Relaxed structures from a DFT study of Ti on Si's site near the interface of pseudomorphic Si0.75Ge0.25 on Si(001)

They can include metastable forms and reference structures, such as a clean host or a free molecule. Learned potentials proposed many of the starting structures, and made any amorphous part.

A periodic cell (Ge30Si209Ti, charge +2), relaxed in r2SCAN:
240
Lattice="12.174 0 0 0 12.174 0 0 0 32.9198" pbc="T T T"
Si 7.92 0.6 0.689
Si 11.567 1.855 0.692
Si 3.042 3.033 0.711
Si 6.685 4.288 0.691
Ge 10.348 5.478 0.716
Si 1.833 6.686 0.709
Si 5.474 7.927 0.708
Ge 9.126 9.136 0.714
Ge 0.633 10.31 0.691
Si 4.274 11.565 0.716
Ge 0.02 0.028 2.085
Si 3.665 1.217 2.079
Ge 7.316 2.446 2.082
Si 10.974 3.636 2.103
Si 2.413 4.852 2.06
Si 6.113 6.111 2.056
Si 9.758 7.314 2.12
Si 1.237 8.483 2.106
Si 4.864 9.74 2.088
Si 8.48 10.98 2.088
Ge 4.257 5.498 3.436
Si 7.92 6.712 3.437
Si 1.871 0.611 3.464
Si 5.478 1.799 3.459
Si 9.172 3.031 3.474
Si 0.61 4.276 3.456
Si 11.59 7.898 3.475
Si 3.047 9.137 3.463
Si 6.68 10.355 3.461
Ge 10.317 11.57 3.493
Si 6.098 0.006 4.836
Ge 8.541 4.88 4.849
Si 3.621 7.321 4.836
Si 7.306 8.519 4.79
Si 10.986 9.717 4.829
Si 2.475 10.977 4.821
Si 9.732 1.246 4.888
Ge 1.221 2.437 4.862
Ge 4.878 3.629 4.87
Si 0.014 6.08 4.851
Si 7.902 0.643 6.217
Si 10.395 5.466 6.247
Si 1.831 6.684 6.218
Ge 5.489 7.885 6.198
Ge 9.149 9.084 6.199
Ge 0.633 10.374 6.222
Si 4.271 11.617 6.194
Si 11.552 1.827 6.264
Si 3.042 3.05 6.276
Si 6.718 4.253 6.256
Si 0.014 0.037 7.644
Si 3.668 1.228 7.612
Si 7.317 2.441 7.612
Si 10.973 3.651 7.63
Si 2.443 4.88 7.612
Si 6.092 6.055 7.614
Si 9.736 7.249 7.612
Si 1.222 8.502 7.575
Ge 4.894 9.79 7.587
Ge 8.552 10.981 7.606
Si 1.855 0.634 8.992
Si 5.492 1.85 8.969
Si 9.145 3.028 8.988
Si 0.636 4.268 8.997
Si 4.274 5.447 8.977
Si 7.917 6.652 8.964
Ge 11.572 7.921 8.997
Ge 3.018 9.153 8.986
Si 6.72 10.363 8.986
Si 10.388 11.581 9.018
Si 8.501 4.842 10.333
Ge 6.128 0.027 10.369
Si 9.742 1.216 10.366
Si 1.263 2.464 10.364
Si 4.888 3.647 10.36
Si 0.043 6.074 10.375
Ge 3.677 7.277 10.384
Ge 7.317 8.508 10.353
Si 10.964 9.765 10.401
Si 2.387 10.987 10.369
Ge 11.609 1.797 11.747
Si 6.711 4.252 11.736
Ge 10.34 5.495 11.72
Si 7.958 0.628 11.783
Si 3.095 3.052 11.771
Si 1.844 6.695 11.797
Si 5.511 7.876 11.782
Si 9.129 9.177 11.754
Si 0.612 10.348 11.762
Ge 4.232 11.574 11.752
Si 7.333 2.455 13.117
Si 2.402 4.849 13.091
Si 5.994 6.018 13.109
Si 9.732 7.351 13.085
Si 1.234 8.534 13.123
Si 8.53 10.972 13.149
Si 3.625 1.226 13.15
Ge 10.987 3.665 13.169
Ge 4.87 9.703 13.17
Si 0.015 12.134 13.162
Si 1.831 0.574 14.517
Ge 5.491 1.823 14.525
Si 9.108 3.07 14.533
Si 7.94 6.714 14.475
Ge 11.55 7.949 14.514
Si 6.718 10.357 14.532
Si 10.351 11.559 14.512
Si 0.694 4.27 14.558
Si 3.015 9.107 14.553
Ti 5.702 5.962 15.601
Ge 9.722 1.22 15.91
Ge 1.233 2.404 15.928
Si 4.784 3.673 15.86
Si 8.512 4.883 15.903
Ge 0.005 6.083 15.933
Si 3.574 7.245 15.857
Si 7.301 8.529 15.895
Si 10.929 9.773 15.918
Si 2.413 10.939 15.899
Si 6.079 12.141 15.921
Si 7.878 0.581 17.289
Si 11.553 1.825 17.318
Si 3.071 3.042 17.321
Si 6.693 4.218 17.308
Si 10.316 5.474 17.309
Si 1.843 6.707 17.333
Si 5.44 7.963 17.296
Si 9.121 9.12 17.284
Si 0.59 10.354 17.277
Si 4.233 11.562 17.258
Si 6.068 6.092 18.65
Si 3.642 1.199 18.656
Si 7.294 2.388 18.677
Si 10.937 3.649 18.661
Si 2.425 4.863 18.664
Si 9.735 7.309 18.654
Si 1.196 8.537 18.654
Si 4.83 9.78 18.674
Si 8.503 10.943 18.653
Si 12.162 12.167 18.657
Si 1.812 0.603 20.016
Si 5.452 1.819 20.025
Si 9.119 3.042 20.022
Si 0.594 4.262 20.018
Si 4.244 5.476 20.02
Si 7.91 6.701 20.006
Si 11.558 7.915 20.02
Si 3.016 9.126 20.024
Si 6.686 10.341 20.018
Si 10.335 11.554 20.011
Si 9.724 1.205 21.374
Si 1.203 2.433 21.373
Si 4.861 3.653 21.381
Si 8.502 4.868 21.373
Si 12.164 6.088 21.377
Si 3.643 7.305 21.381
Si 7.285 8.516 21.378
Si 10.943 9.737 21.379
Si 2.424 10.961 21.383
Si 6.077 12.17 21.382
Si 7.904 0.602 22.739
Si 11.553 1.823 22.732
Si 3.029 3.045 22.733
Si 6.685 4.259 22.741
Si 10.336 5.479 22.731
Si 1.816 6.694 22.738
Si 5.466 7.91 22.742
Si 9.119 9.125 22.736
Si 0.597 10.345 22.738
Si 4.25 11.565 22.74
Si 12.164 0 24.096
Si 3.643 1.221 24.095
Si 7.296 2.431 24.097
Si 10.944 3.65 24.091
Si 2.425 4.869 24.097
Si 6.078 6.085 24.1
Si 9.729 7.301 24.096
Si 1.209 8.522 24.097
Si 4.863 9.74 24.099
Si 8.512 10.952 24.099
Si 1.817 0.612 25.454
Si 5.47 1.825 25.455
Si 9.123 3.039 25.455
Si 0.598 4.261 25.453
Si 4.252 5.477 25.456
Si 7.907 6.692 25.457
Si 11.557 7.911 25.456
Si 3.036 9.132 25.455
Si 6.688 10.346 25.459
Si 10.341 11.563 25.457
Si 6.079 0 26.816
Si 9.734 1.217 26.819
Si 1.211 2.438 26.815
Si 4.864 3.652 26.815
Si 8.514 4.865 26.817
Si 12.167 6.087 26.816
Si 3.647 7.306 26.812
Si 7.302 8.52 26.816
Si 10.952 9.739 26.817
Si 2.43 10.96 26.813
Si 7.906 0.609 28.175
Si 11.563 1.829 28.177
Si 3.041 3.045 28.174
Si 6.689 4.257 28.176
Si 10.341 5.473 28.175
Si 1.823 6.698 28.172
Si 5.475 7.91 28.17
Si 9.127 9.131 28.176
Si 0.608 10.349 28.173
Si 4.255 11.567 28.177
Si 0.004 0.002 29.532
Si 3.65 1.222 29.538
Si 7.298 2.433 29.539
Si 10.955 3.654 29.542
Si 2.436 4.874 29.532
Si 6.078 6.085 29.533
Si 9.733 7.301 29.53
Si 1.22 8.525 29.533
Si 4.871 9.736 29.527
Si 8.52 10.96 29.536
Si 1.828 0.61 30.897
Si 5.474 1.828 30.905
Si 9.125 3.041 30.896
Si 0.616 4.265 30.894
Si 4.256 5.48 30.901
Si 7.903 6.697 30.887
Si 11.564 7.909 30.881
Si 3.054 9.126 30.892
Si 6.692 10.35 30.892
Si 10.352 11.573 30.889
Si 8.498 4.869 32.242
Si 0.021 6.099 32.248
Si 7.279 8.517 32.245
Si 10.956 9.737 32.223
Si 2.475 10.961 32.242
Si 9.745 1.22 32.261
Si 1.222 2.439 32.256
Si 4.86 3.655 32.266
Si 3.653 7.306 32.269
Si 6.089 12.172 32.261

A periodic cell (Ge30Si209Ti, charge +2), relaxed in r2SCAN:
240
Lattice="12.174 0 0 0 12.174 0 0 0 32.9198" pbc="T T T"
Si 7.914 0.602 0.688
Si 11.562 1.858 0.692
Si 3.037 3.036 0.71
Si 6.679 4.29 0.689
Ge 10.343 5.48 0.714
Si 1.829 6.69 0.71
Si 5.468 7.93 0.707
Ge 9.12 9.138 0.714
Ge 0.627 10.313 0.691
Si 4.267 11.569 0.715
Ge 0.01 0.03 2.085
Si 3.656 1.22 2.079
Ge 7.307 2.448 2.08
Si 10.967 3.639 2.103
Si 2.405 4.855 2.059
Si 6.104 6.113 2.054
Si 9.749 7.314 2.118
Si 1.229 8.487 2.107
Si 4.854 9.744 2.087
Si 8.47 10.982 2.087
Ge 4.246 5.505 3.435
Si 7.909 6.718 3.434
Si 1.86 0.617 3.464
Si 5.467 1.805 3.457
Si 9.16 3.037 3.471
Si 0.601 4.284 3.457
Si 11.58 7.903 3.474
Si 3.037 9.146 3.466
Si 6.667 10.361 3.46
Ge 10.304 11.576 3.493
Si 6.084 0.014 4.837
Ge 8.528 4.885 4.846
Si 3.607 7.327 4.836
Si 7.29 8.525 4.786
Si 10.971 9.72 4.825
Si 2.462 10.986 4.825
Si 9.715 1.254 4.888
Ge 1.207 2.444 4.863
Ge 4.865 3.635 4.869
Si 0.003 6.087 4.853
Si 7.883 0.653 6.22
Si 10.376 5.477 6.242
Si 1.819 6.697 6.223
Ge 5.473 7.893 6.198
Ge 9.13 9.093 6.192
Ge 0.616 10.379 6.221
Si 4.259 11.628 6.2
Si 11.531 1.834 6.263
Si 3.027 3.061 6.275
Si 6.702 4.264 6.254
Si 12.162 0.04 7.638
Si 3.65 1.242 7.617
Si 7.296 2.457 7.617
Si 10.951 3.662 7.626
Si 2.426 4.888 7.615
Si 6.074 6.062 7.617
Si 9.719 7.263 7.605
Si 1.205 8.514 7.581
Ge 4.877 9.796 7.59
Ge 8.538 10.989 7.602
Si 1.833 0.632 8.982
Si 5.475 1.858 8.983
Si 9.121 3.035 8.99
Si 0.603 4.293 8.987
Si 4.251 5.47 8.984
Si 7.894 6.678 8.96
Ge 11.544 7.933 8.989
Ge 3.006 9.16 8.994
Si 6.711 10.365 8.98
Si 10.368 11.586 9.021
Si 1.192 2.454 10.327
Si 8.526 4.882 10.323
Ge 6.119 0.03 10.363
Si 9.724 1.226 10.366
Si 4.855 3.665 10.377
Si 0.008 6.096 10.367
Ge 3.652 7.289 10.405
Ge 7.319 8.529 10.365
Si 10.949 9.773 10.405
Si 2.369 10.998 10.374
Si 2.983 3.06 11.735
Si 6.723 4.303 11.728
Ge 10.327 5.527 11.748
Ge 4.231 11.585 11.746
Si 7.939 0.632 11.779
Ge 11.573 1.8 11.76
Si 1.794 6.681 11.768
Si 5.504 7.89 11.771
Si 9.135 9.175 11.774
Si 0.603 10.347 11.766
Si 3.596 1.238 13.149
Si 7.325 2.466 13.129
Si 9.699 7.357 13.142
Si 1.228 8.522 13.116
Ge 10.939 3.666 13.177
Si 2.414 4.944 13.197
Si 6.057 6.149 13.221
Ge 4.886 9.723 13.177
Si 8.533 10.985 13.155
Si 0.008 12.133 13.162
Ti 4.734 4.056 13.457
Si 1.823 0.558 14.527
Si 0.635 4.24 14.525
Si 7.92 6.713 14.531
Ge 11.559 7.942 14.513
Si 3.036 9.054 14.522
Si 6.736 10.362 14.541
Si 10.357 11.557 14.523
Ge 5.484 1.792 14.581
Si 9.086 3.084 14.554
Ge 9.722 1.222 15.91
Ge 1.233 2.41 15.93
Si 8.505 4.899 15.919
Ge 0.004 6.062 15.927
Si 7.327 8.534 15.907
Si 10.948 9.767 15.924
Si 2.44 10.91 15.901
Si 4.83 3.824 15.957
Si 3.654 7.309 15.956
Si 6.101 12.118 15.974
Si 7.901 0.604 17.323
Si 11.56 1.822 17.319
Si 3.08 3.041 17.304
Si 6.703 4.27 17.293
Si 10.323 5.458 17.303
Si 1.866 6.652 17.298
Si 5.513 7.878 17.257
Si 9.141 9.128 17.286
Si 0.613 10.342 17.272
Si 4.24 11.538 17.281
Si 9.742 7.299 18.649
Si 1.233 8.522 18.639
Si 4.864 9.716 18.638
Si 3.663 1.205 18.655
Si 7.299 2.44 18.661
Si 10.95 3.647 18.668
Si 2.446 4.847 18.682
Si 6.1 6.084 18.668
Si 8.521 10.94 18.659
Si 0.003 12.163 18.654
Si 1.831 0.6 20.009
Si 5.483 1.814 20.019
Si 9.129 3.032 20.023
Si 0.606 4.25 20.023
Si 4.273 5.47 20.024
Si 7.926 6.693 20.023
Si 11.577 7.896 20
Si 3.05 9.114 20.009
Si 6.697 10.323 20.008
Si 10.353 11.551 20.014
Si 9.742 1.203 21.376
Si 1.219 2.424 21.377
Si 4.875 3.642 21.382
Si 8.526 4.861 21.38
Si 0.004 6.081 21.378
Si 3.657 7.295 21.381
Si 7.308 8.512 21.383
Si 10.965 9.726 21.368
Si 2.441 10.95 21.37
Si 6.087 12.157 21.369
Si 7.918 0.589 22.731
Si 11.567 1.815 22.735
Si 3.045 3.036 22.735
Si 6.701 4.25 22.739
Si 10.353 5.47 22.736
Si 1.829 6.689 22.738
Si 5.482 7.904 22.739
Si 9.14 9.12 22.735
Si 0.614 10.338 22.73
Si 4.265 11.555 22.733
Si 3.654 1.21 24.093
Si 7.307 2.419 24.091
Si 10.96 3.643 24.096
Si 2.436 4.862 24.096
Si 6.089 6.077 24.098
Si 9.742 7.295 24.097
Si 1.22 8.516 24.097
Si 4.873 9.731 24.096
Si 8.529 10.946 24.098
Si 0.003 12.165 24.095
Si 1.828 0.603 25.453
Si 5.481 1.816 25.452
Si 9.133 3.031 25.452
Si 0.611 4.255 25.456
Si 4.263 5.471 25.454
Si 7.917 6.687 25.456
Si 11.567 7.908 25.456
Si 3.046 9.127 25.454
Si 6.699 10.339 25.455
Si 10.353 11.559 25.458
Si 9.742 1.212 26.819
Si 1.22 2.431 26.815
Si 4.871 3.644 26.811
Si 8.52 4.858 26.813
Si 0 6.082 26.816
Si 3.653 7.299 26.811
Si 7.308 8.514 26.814
Si 10.959 9.734 26.817
Si 2.438 10.953 26.814
Si 6.088 12.166 26.814
Si 7.911 0.604 28.174
Si 11.569 1.826 28.177
Si 3.048 3.04 28.174
Si 6.694 4.253 28.174
Si 10.346 5.469 28.172
Si 1.828 6.695 28.172
Si 5.48 7.906 28.168
Si 9.131 9.128 28.175
Si 0.613 10.346 28.173
Si 4.261 11.563 28.175
Si 3.653 1.217 29.537
Si 7.3 2.428 29.537
Si 10.957 3.651 29.541
Si 2.438 4.87 29.531
Si 6.08 6.08 29.53
Si 9.733 7.297 29.528
Si 1.222 8.522 29.532
Si 4.873 9.732 29.526
Si 8.521 10.957 29.536
Si 0.006 12.172 29.532
Si 1.828 0.609 30.896
Si 5.475 1.827 30.904
Si 9.125 3.039 30.895
Si 0.617 4.265 30.894
Si 4.256 5.48 30.9
Si 7.903 6.696 30.886
Si 11.563 7.907 30.88
Si 3.053 9.125 30.892
Si 6.691 10.349 30.891
Si 10.352 11.573 30.888
Si 8.495 4.867 32.24
Si 0.019 6.099 32.247
Si 7.275 8.516 32.244
Si 10.952 9.736 32.222
Si 2.471 10.961 32.242
Si 9.742 1.219 32.261
Si 1.219 2.438 32.255
Si 4.856 3.654 32.264
Si 3.649 7.305 32.267
Si 6.085 12.171 32.26

A periodic cell (Ge30Si209Ti, net moment 2 μB), relaxed in r2SCAN:
240
Lattice="12.174 0 0 0 12.174 0 0 0 32.9198" pbc="T T T"
Si 7.914 0.599 0.691
Si 11.562 1.853 0.697
Si 3.037 3.032 0.714
Si 6.679 4.286 0.693
Ge 10.343 5.474 0.718
Si 1.828 6.684 0.712
Si 5.469 7.925 0.709
Ge 9.121 9.134 0.716
Ge 0.628 10.309 0.694
Si 4.268 11.564 0.717
Ge 0.011 0.024 2.091
Si 3.658 1.214 2.083
Ge 7.308 2.442 2.087
Si 10.967 3.632 2.109
Si 2.405 4.849 2.065
Si 6.103 6.107 2.058
Si 9.749 7.308 2.122
Si 1.228 8.479 2.11
Si 4.855 9.737 2.089
Si 8.472 10.977 2.09
Ge 4.247 5.495 3.442
Si 7.909 6.708 3.439
Si 1.863 0.608 3.469
Si 5.468 1.796 3.465
Si 9.161 3.028 3.479
Si 0.601 4.273 3.464
Si 11.578 7.893 3.478
Si 3.038 9.133 3.468
Si 6.669 10.351 3.462
Ge 10.306 11.565 3.498
Si 6.086 0 4.842
Si 3.609 7.317 4.843
Si 7.291 8.514 4.792
Si 10.97 9.707 4.831
Si 2.464 10.971 4.826
Si 9.719 1.241 4.894
Ge 1.209 2.431 4.87
Ge 4.867 3.625 4.878
Ge 8.529 4.877 4.855
Si 0.002 6.076 4.859
Si 7.886 0.637 6.223
Si 1.819 6.681 6.228
Ge 5.476 7.883 6.206
Ge 9.13 9.077 6.202
Ge 0.618 10.362 6.223
Si 4.258 11.61 6.203
Si 11.534 1.82 6.269
Si 3.028 3.047 6.285
Si 6.704 4.251 6.263
Si 10.378 5.464 6.253
Si 12.172 0.021 7.641
Si 3.655 1.221 7.619
Si 7.3 2.436 7.619
Si 10.958 3.647 7.634
Si 2.427 4.875 7.625
Si 6.074 6.051 7.625
Si 9.716 7.248 7.621
Si 1.206 8.497 7.587
Ge 4.876 9.781 7.603
Ge 8.534 10.97 7.613
Si 1.832 0.625 8.987
Si 5.474 1.852 8.98
Si 9.127 3.026 8.989
Si 0.609 4.264 9
Si 4.258 5.443 8.992
Si 7.895 6.649 8.977
Ge 11.549 7.913 9.002
Ge 3.002 9.138 9.006
Si 6.705 10.352 9.001
Si 10.374 11.563 9.019
Si 8.474 4.835 10.346
Ge 6.113 0.024 10.374
Si 9.727 1.202 10.355
Si 1.264 2.454 10.352
Si 4.86 3.64 10.38
Si 0.027 6.077 10.381
Ge 3.647 7.26 10.414
Ge 7.299 8.499 10.382
Si 10.949 9.755 10.415
Si 2.38 10.986 10.374
Ge 11.599 1.772 11.718
Ge 10.305 5.524 11.716
Si 7.952 0.623 11.781
Si 3.035 3.078 11.767
Si 6.677 4.255 11.756
Si 1.801 6.645 11.806
Si 5.483 7.855 11.81
Si 9.126 9.152 11.78
Si 0.611 10.337 11.769
Ge 4.221 11.583 11.766
Si 3.627 1.26 13.14
Si 7.316 2.445 13.117
Ge 10.885 3.627 13.113
Si 6.082 6.044 13.147
Si 9.673 7.327 13.149
Si 1.254 8.519 13.117
Si 2.562 4.902 13.178
Ge 4.873 9.711 13.18
Si 8.526 10.968 13.151
Si 0.016 12.133 13.163
Si 0.572 4.249 14.432
Si 1.843 0.585 14.505
Ge 5.48 1.851 14.534
Si 9.073 3.066 14.547
Si 7.867 6.686 14.532
Ge 11.553 7.959 14.486
Si 6.727 10.354 14.547
Si 10.355 11.555 14.512
Si 3.026 9.093 14.562
Ti 2.72 4.949 15.666
Si 4.912 3.767 15.843
Ge 9.73 1.22 15.908
Ge 1.234 2.43 15.908
Si 8.509 4.888 15.914
Ge 0.004 6.085 15.908
Si 3.715 7.266 15.851
Si 7.301 8.519 15.905
Si 10.942 9.771 15.92
Si 2.437 10.945 15.887
Si 6.095 12.16 15.91
Si 7.887 0.597 17.302
Si 11.565 1.843 17.319
Si 3.16 3.01 17.339
Si 6.69 4.261 17.283
Si 10.329 5.466 17.301
Si 1.886 6.79 17.328
Si 5.466 7.917 17.264
Si 9.125 9.129 17.271
Si 0.607 10.371 17.261
Si 4.265 11.541 17.254
Si 7.31 2.442 18.643
Si 6.099 6.1 18.631
Si 9.74 7.312 18.642
Si 4.879 9.733 18.637
Si 8.516 10.947 18.648
Si 0.002 0.002 18.651
Si 3.669 1.158 18.668
Si 10.95 3.659 18.667
Si 2.471 4.88 18.659
Si 1.192 8.57 18.675
Si 1.822 0.604 20.019
Si 5.49 1.829 20.011
Si 9.126 3.041 20.02
Si 0.618 4.273 19.997
Si 4.289 5.493 20.012
Si 7.913 6.703 20.004
Si 11.55 7.921 20.02
Si 3.053 9.14 20.007
Si 6.693 10.349 20.012
Si 10.342 11.564 20.006
Si 6.093 0.002 21.373
Si 9.742 1.216 21.373
Si 1.224 2.445 21.364
Si 4.874 3.657 21.369
Si 8.522 4.876 21.368
Si 0.008 6.094 21.367
Si 3.655 7.312 21.37
Si 7.305 8.525 21.372
Si 10.949 9.747 21.379
Si 2.437 10.955 21.379
Si 7.917 0.61 22.735
Si 11.571 1.831 22.727
Si 3.047 3.05 22.729
Si 6.7 4.264 22.731
Si 10.352 5.48 22.726
Si 1.831 6.702 22.731
Si 5.48 7.918 22.732
Si 9.126 9.135 22.738
Si 0.607 10.349 22.734
Si 4.265 11.57 22.733
Si 0.004 0.006 24.091
Si 3.653 1.223 24.09
Si 7.308 2.438 24.092
Si 10.958 3.655 24.09
Si 2.436 4.874 24.091
Si 6.087 6.089 24.091
Si 9.742 7.305 24.09
Si 1.217 8.524 24.094
Si 4.872 9.743 24.093
Si 8.521 10.96 24.099
Si 5.48 1.828 25.45
Si 7.916 6.695 25.45
Si 1.828 0.614 25.452
Si 9.133 3.045 25.452
Si 0.61 4.265 25.451
Si 4.262 5.481 25.451
Si 11.565 7.915 25.454
Si 3.045 9.135 25.451
Si 6.695 10.35 25.456
Si 10.35 11.571 25.453
Si 6.084 0.003 26.814
Si 9.741 1.221 26.817
Si 1.218 2.44 26.814
Si 4.87 3.653 26.81
Si 8.52 4.868 26.813
Si -0.001 6.088 26.815
Si 3.652 7.307 26.809
Si 7.308 8.521 26.811
Si 10.958 9.743 26.813
Si 2.436 10.962 26.811
Si 7.91 0.611 28.173
Si 11.568 1.832 28.177
Si 3.046 3.047 28.173
Si 6.693 4.259 28.173
Si 10.345 5.476 28.173
Si 1.828 6.7 28.171
Si 5.48 7.911 28.167
Si 9.131 9.134 28.173
Si 0.612 10.351 28.171
Si 4.259 11.569 28.176
Si 0.005 0.003 29.532
Si 3.651 1.222 29.537
Si 7.299 2.433 29.537
Si 10.956 3.655 29.542
Si 2.437 4.874 29.532
Si 6.079 6.084 29.531
Si 9.734 7.302 29.529
Si 1.221 8.526 29.532
Si 4.873 9.736 29.526
Si 8.521 10.96 29.535
Si 1.827 0.61 30.898
Si 5.474 1.827 30.905
Si 9.124 3.04 30.897
Si 0.616 4.265 30.895
Si 4.256 5.48 30.901
Si 7.903 6.697 30.887
Si 11.564 7.909 30.882
Si 3.053 9.126 30.892
Si 6.691 10.35 30.891
Si 10.351 11.573 30.889
Si 8.495 4.867 32.242
Si 0.018 6.097 32.249
Si 7.275 8.515 32.245
Si 10.952 9.736 32.225
Si 2.472 10.96 32.244
Si 9.741 1.218 32.263
Si 1.219 2.438 32.259
Si 4.856 3.653 32.267
Si 3.649 7.304 32.27
Si 6.086 12.171 32.262
